Formula	System	Method	Remark	Work function of the surface without the monolayer [eV]
bare Ir(111)	ordered monolayer of the carboxylic acid C11H5F17O2 (R-COOH → RCOO* + ½ H2, R = 1H,1H,2H,2H-perfluorodecyl), 3.14 molecules per nm², 2 per cell	r²SCAN+rVV10 on rev-vdW-DF2 geometries	not checked against measurements	5.64